Formula; Symmetry; Case; observed; Functional; Remark; Result
NiIr7; Fm-3m; -; -; r²SCAN; -; formation energy from the elements 0.01 eV/atom
silver titanium fluoride (AgTiF7); P2/c; (010)-oriented surface; -; r2SCAN+rVV10; -; "ionisation potential from a semi-local functional 9.30 eV; χ (semilocal DFT) 8.14 eV"
ordered IrTe1.5Se1.5; Pmn2_1; -; -; r2SCAN+rVV10; -; "crystal density 9.04 g/cm³; E_hull (compound itself excluded from the hull) -3 meV atom⁻¹; cohesive energy (E_coh) 4.13 eV/atom"
Sr2SiO4; Pnma; -; -; G0W0 from r2SCAN; -; calculated QP gap at the G0W0 level 6.38 eV
Ni3B; Pnma; (201) surface, no spin; -; r2SCAN+rVV10; -; E_surf 2.93 J m⁻²
niobium chromium carbide (NbCr2C2); Cmcm; -; -; r²SCAN; -; "crystal density 6.69 g/cm³; E_hull (compound itself excluded from the hull) 189 meV atom⁻¹; cohesive energy (E_coh) 5.80 eV/atom; DOS at EF 0.43 per eV per atom"
sodium tantalum oxide (Na3TaO4); Pnma; -; -; r2SCAN+rVV10; -; V/N 13.1 Å³/atom
intermetallic Ta4Bi; P4/nmm; -; -; r²SCAN; -; formation energy from the elements 0.02 eV/atom
Pt2SbTe3; P-3m1; -; -; r²SCAN; -; bulk modulus B0 55 GPa
potassium nickel silicide (KNi2Si2); I4/mmm; -; -; a learned potential, on slabs that it relaxed and DFT didn't; -; "average surface energy of the equilibrium crystal shape from slabs relaxed with a machine-learned potential rather than DFT 0.60 J m⁻²; percentage area of the dominant form in the equilibrium habit, from slabs optimised with a machine-learned interatomic potential and not DFT 91 %; flatness of the Wulff construction from slabs optimized with a machine-learned interatomic potential and not with DFT 1.6; equilibrium morphology elongation (slabs optimised with an ML potential, not with DFT) 1; sphericity Ψ of the Wulff construction from slabs optimized with a machine-learned interatomic potential and not with DFT 0.83"
yttrium nickel germanide (Y6Ni16Ge7); Fm-3m; -; -; r²SCAN; -; formation energy from the elements -0.55 eV/atom
nickel tin antimonide (Ni2SnSb); Pmma; (011)-oriented surface; -; r²SCAN; on (011), nearest to Ni; dissociative adsorption barrier of gas-phase H2 (r2SCAN) 0.19 eV
CsSc16Te20; C2/m; -; -; r2SCAN+rVV10; -; "crystal density 5.38 g/cm³; E_hull (compound itself excluded from the hull) 12 meV atom⁻¹; cohesive energy (E_coh) 4.63 eV/atom; DOS at EF 0.42 per eV per atom"
GaAlN2; I-42d; -; -; an optimally tuned hybrid (PBE-based, with a spin-orbit correction); -; calculated Eg^dir − Eg (optimally tuned hybrid) 0.00 eV
titanium nitride (Ti7N8); Fm-3m; -; -; r²SCAN; -; "crystal density 5.01 g/cm³; E_hull (compound itself excluded from the hull) 27 meV atom⁻¹; cohesive energy (E_coh) 6.57 eV/atom; DOS at EF 0.33 per eV per atom"
scandium niobium carbide (ScNb3C3); Pm-3m; -; -; r²SCAN; -; "crystal density 6.65 g/cm³; cohesive energy (E_coh) 7.09 eV/atom; DOS at EF 0.931 per eV per atom"
Ge4SeS3; P-1; -; -; evGW0 from r2SCAN; -; smallest direct gap from eigenvalue self-consistent GW0 1.87 eV
iron nickel antimonide (FeNiSb6); Pn-3; -; -; r2SCANh; -; formation energy from the elements -0.05 eV/atom
ordered GaSb0.25As0.5P0.25; Pmn2_1; -; -; r2SCAN+rVV10; -; "modulus of elasticity in shear 46 GPa; elastic modulus 113 GPa"
ordered Ba0.5Sr0.5Be2N2; P4/mbm; -; -; r2SCAN+rVV10; -; magnetization M 0.00 Bohr magnetons per atom
W2Ta2Sc3RbO16; C2/c; -; -; HSE; -; "calculated direct gap Eg^dir 5.01 eV; calculated Eg^SOC 4.95 eV; crystal density 6.59 g/cm³; E_hull (compound itself excluded from the hull) 29 meV atom⁻¹"
AlSbO4; P2/c; -; -; r2SCAN+rVV10; -; "crystal density 5.93 g/cm³; cohesive energy (E_coh) 5.37 eV/atom"
(010) Mo5TaHTe8 surface; P-1; -; -; r²SCAN; -; workfunction 4.98 eV
silver zinc gallium sulfide (AgZnGaS3); C222_1; (021)-oriented surface; -; r²SCAN; -; E_surf 0.50 J m⁻²
MnO2; Pnma; -; MnO2 (pyrolusite, P42/mnm): formation enthalpy = -520.03 kJ/mol (298 K); r2SCAN+rVV10; -; formation energy from the elements -2.07 eV/atom
ordered Ge0.75Si0.25; P3m1; -; -; r²SCAN; -; bulk modulus B0 78 GPa
lutetium iron phosphide (LuFe4P2); P4_2/mnm; -; -; r²SCAN; -; "maximum on-site magnetic moment 2.66 μB; magnetization 1.26 T; absolute value of the spin polarization at EF 60 %; energy advantage of parallel spin alignment over the best alternative arrangement 41 meV per magnetic atom"
potassium vanadium oxide (KV3O8); P2_1/m; -; -; r²SCAN; -; "area-weighted mean surface energy from the Wulff construction 0.30 J m⁻²; Wulff area fraction of the main facet family 32 %; flatness of the equilibrium crystal shape 2.05; elongation of the equilibrium crystal habit 1.01; ECS sphericity 0.85; formation energy of a 5-nanometer particle -2.487 eV/atom"
Ta4NbRe5; R-3m; (11-20) surface; -; r²SCAN; -; E_surf 3.39 J m⁻²
rubidium scandium telluride (RbSc3Te5); C2/m; -; -; r2SCAN+rVV10; -; "crystal density 4.92 g/cm³; E_hull (compound itself excluded from the hull) -4 meV atom⁻¹; cohesive energy (E_coh) 4.36 eV/atom"
(110) TiSr2GeO6 surface; Fm-3m; -; -; r²SCAN; -; E_surf 1.32 J m⁻²
(310) intermetallic SrZn12 surface; Fm-3c; -; -; r²SCAN; -; workfunction 3.77 eV